Calculated properties

| Compound | Symmetry | System | Theory | on-site magnetic moment μ of the outermost Mn atoms [Bohr magnetons] |
|---|---|---|---|---|
| MnGe2F6(010) slab | #14 | Ge termination above F, F and F | r²SCAN+U | 4.20 |